Task: estimate the DD-RSH-CAM + a hydrogenic model with r²SCAN's band mass result for a substitutional erbium impurity at the molybdenum site (ErMo) in 3R-molybdenum(IV) sulfide (remark: the carriers may be the host's own; this method missed its lab check; 4f levels left out).
Answer: (0/-) defect level above the top of the valence band 0.08 eV and (0/-) defect level below the bottom of the conduction band 1.24 eV

Q: What does HISS give for an interstitial nitrogen atom (Nᵢ) in monoclinic zirconium oxide (P2₁/c) (spin state with total moment 0 μB for defect charge -1 and 1 μB for defect charge -2) (remark: one charge is never the lowest (negative U); this method missed its lab check)?
A: The (-/2-) defect level above the top of the valence band is 5.19 eV and the (-/2-) defect level below the bottom of the conduction band is 0.95 eV.

Task: estimate the DD-r²SCAN result for a vacancy of S in zinc-blende ZnS (F-43m) (net spin 1 μB at charge -1 and 0 μB at charge -2).
Answer: (-/2-) defect level above the top of the valence band 3.37 eV and (-/2-) defect level below the bottom of the conduction band 0.56 eV

Task: estimate the HISS result for S on O's site in wurtzite ZnO (P63mc) (net spin 0 μB at charge +2 and 1 μB at charge +1) (remark: one charge is never the lowest (negative U); this method missed its lab check).
Answer: (2+/+) defect level above the top of the valence band 0.73 eV and (2+/+) defect level below the bottom of the conduction band 2.73 eV

Task: estimate the DD-r²SCAN result for the iron–nitrogen complex (Fe_Ga–Nᵢ) in wurtzite gallium mononitride (spin state with total moment 4 μB for defect charge 0 and 3 μB for defect charge -1).
Answer: (0/-) defect level above the top of the valence band 2.92 eV and (0/-) defect level below the bottom of the conduction band 0.77 eV

Task: estimate the HSEsol result for the niobium–scandium complex (NbHf–ScHf) in monoclinic hafnium dioxide (P2₁/c) (lowest-energy configuration for each charge state) (remark: not checked against measurements).
Answer: (+/0) defect level above the top of the valence band 0.32 eV, dε(+1/0)/dP, referenced to the VBM -1 meV/GPa and d[E_C − ε(+1/0)]/dP 12 meV/GPa

Q: What does r²SCAN with HSE06 band edges give for a substitutional gold impurity at the scandium site (AuSc) in cubic scandium(III) oxide (Ia3̄) (at the 24d position, 6 × O at ⟨d⟩ = 2.12 Å) (remark: spin-orbit coupling matters here, and is left out; less sure for a partly filled d or f shell; the host's gap may be too narrow)?
A: The (0/2-) defect level above the top of the valence band is 3.09 eV and the (0/2-) defect level below the bottom of the conduction band is 2.60 eV.

Q: What does HISS give for a substitutional scandium impurity at the aluminum site (ScAl) in rhombohedral lanthanum aluminum oxide (R3̄c) (spin state with total moment 1 μB for defect charge +1 and 0 μB for defect charge 0) (remark: this method missed its lab check)?
A: The (+/0) defect level above the top of the valence band is 0.47 eV and the (+/0) defect level below the bottom of the conduction band is 5.69 eV.

Q: What does r²SCAN give for the hafnium–hydrogen complex (Hf_Al–Hᵢ) in alpha-aluminium oxide (spin state with total moment 0 μB for defect charge 0 and 1 μB for defect charge -1) (remark: this method missed its lab check)?
A: The (0/-) defect level above the top of the valence band is 6.77 eV and the (0/-) defect level below the bottom of the conduction band is 0.38 eV.

Q: What does r²SCAN give for borosilicate glass with four B for every 15 Si, containing one interstitial Ni atom (most stable site in each amorphous cell, cell-averaged) (remark: not checked against measurements; the glass is a bond-switching model)?
A: The (2+/+) defect level above the top of the valence band is 1.35 eV, the (+/0) defect level above the top of the valence band is 3.83 eV and the (0/-) defect level above the top of the valence band is 4.41 eV.

Q: What does PBEsol on r²SCAN geometries give for an added Ir atom in a-Sc₂O₃ (most stable site in each amorphous cell, cell-averaged) (remark: not checked against measurements; a learned potential made the glass)?
A: The (3+/+) defect level above the top of the valence band is 1.47 eV and the (+/-) defect level above the top of the valence band is 2.49 eV.

Q: What does DD-RSH-CAM give for a substitutional hafnium impurity at the tin site (HfSn) in romarchite (tin(II) oxide) (remark: an unsure finite-size correction; spin-orbit coupling matters here, and is left out; a charge may not be stable; less sure for a partly filled d or f shell; the host's gap may be too wide; this method missed its lab check)?
A: The (2+/+) defect level above the top of the valence band is 0.23 eV and the (2+/+) defect level below the bottom of the conduction band is 0.33 eV.

Q: What does HSE06 give for the gold–gallium complex (AuSi–GaSi) in diamond cubic elemental silicon (lowest-energy configuration for each charge state) (remark: the spin is unsure)?
A: The (+/0) defect level above the top of the valence band is 0.21 eV, the dε(+1/0)/dP, referenced to the VBM is 2 meV/GPa and the d[E_C − ε(+1/0)]/dP is -20 meV/GPa.

Task: estimate the DD-r²SCAN result for the aluminum–hydrogen complex (Al_C–Hᵢ) in carbon (Fd3̄m) (spin state with total moment 1 μB for defect charge -1 and 0 μB for defect charge -2) (remark: the pair isn't bound at some charges).
Answer: (-/2-) defect level above the top of the valence band 5.08 eV and (-/2-) defect level below the bottom of the conduction band 0.50 eV

Q: What does G0W0 from r²SCAN + r²SCAN+rVV10 relaxation energies give for a substitutional ruthenium impurity at the cadmium site (RuCd) in ordered Mg₀.₇₅Cd₀.₂₅Te (P4̄3m) (ordered phase of the alloy) (remark: spin-orbit coupling matters here, and is left out; less sure for a partly filled d or f shell; the host's gap may be too narrow; not converged with the cell's size; not checked against measurements)?
A: The (2+/+) defect level above the top of the valence band is 0.70 eV.

Q: What does HSE06 give for an interstitial nitrogen atom (Nᵢ) in stibnite antimony(III) sulfide (Pnma) (remark: a lower state may be missing; this method missed its lab check)?
A: The (3+/-) defect level above the top of the valence band is 0.56 eV, the (3+/-) defect level below the bottom of the conduction band is 1.28 eV, the (-/3-) defect level above the top of the valence band is 1.33 eV and the (-/3-) defect level below the bottom of the conduction band is 0.50 eV.

Task: estimate the HSE06 result for iron on a lattice site (FeGe) in diamond-cubic germanium (Fd3̄m) (lowest-energy configuration for each charge state) (remark: the spin is unsure).
Answer: (-/2-) defect level above the top of the valence band 0.48 eV, dε(-1/-2)/dP, referenced to the VBM 17 meV/GPa and d[E_C − ε(-1/-2)]/dP 34 meV/GPa
When Ge (Fd-3m) is measured, the defect level above the valence band is 0.34 eV (for Fe, double acceptor, first ionization).

Task: estimate the r²SCAN result for an interstitial iron atom (Feᵢ) in zinc-blende gallium monoarsenide (F4̄3m) (total magnetic moment 4 μB for q = +2 and 3 μB for q = +1, metastable configuration at q = +2) (remark: one charge would lose its carrier to a band; this method missed its lab check).
Answer: (2+/+) defect level above the top of the valence band -0.21 eV and (2+/+) defect level below the bottom of the conduction band 1.17 eV

Task: estimate the HSE06 result for the nitrogen–vacancy complex (NC–VSi) in 4H-carborundum (at the h site of C and the k site of Si, spin moment 1 μB in charge state 0 and 2 μB in charge state -1) (remark: may be a broken-symmetry spin state).
Answer: (0/-) defect level above the top of the valence band 1.45 eV and (0/-) defect level below the bottom of the conduction band 1.69 eV

Task: estimate the HSE06 result for a substitutional rhenium impurity at the gallium site (ReGa) in β-gallia (C2/m) (Ga site type: 6 × O at mean 2.00 Å, spin polarization 2 μB at q = +2 and 3 μB at q = +1).
Answer: (2+/+) defect level above the top of the valence band 1.79 eV and (2+/+) defect level below the bottom of the conduction band 2.42 eV

Task: estimate the HSE06 result for interstitial Ti in rhombohedral Sb2Te3 (R-3m) (remark: an unsure finite-size correction; a lower state may be missing; spin-orbit coupling matters here, and is left out; less sure for a partly filled d or f shell; a charge may not be stable; this method missed its lab check).
Answer: (3+/2+) defect level above the top of the valence band 0.18 eV

Task: estimate the r²SCAN with HSE06 band edges result for a substitutional tantalum impurity at the aluminum site (TaAl) in ordered Ga₀.₂₅Al₀.₇₅P (P4̄3m) (ordered phase of the alloy) (remark: spin-orbit coupling matters here, and is left out; less sure for a partly filled d or f shell).
Answer: (2+/+) defect level above the top of the valence band 0.66 eV, (2+/+) defect level below the bottom of the conduction band 1.65 eV, (+/0) defect level above the top of the valence band 1.31 eV and (+/0) defect level below the bottom of the conduction band 1.00 eV

Task: estimate the DD-r²SCAN result for copper at the boron position in cubic boron arsenide (net spin 2 μB at charge 0 and 1 μB at charge -1) (remark: the spin is unsure).
Answer: (0/-) defect level above the top of the valence band 0.45 eV and (0/-) defect level below the bottom of the conduction band 1.43 eV

Task: estimate the r²SCAN+rVV10 with HSE06 band edges result for a substitutional titanium impurity at the aluminum site (TiAl) in ordered Ga₀.₅Al₀.₅Sb (P4̄m2) (ordered phase of the alloy) (remark: spin-orbit coupling matters here, and is left out; less sure for a partly filled d or f shell; this method missed its lab check).
Answer: (+/0) defect level above the top of the valence band 0.31 eV, (+/0) defect level below the bottom of the conduction band 0.78 eV, (0/-) defect level above the top of the valence band 0.85 eV and (0/-) defect level below the bottom of the conduction band 0.24 eV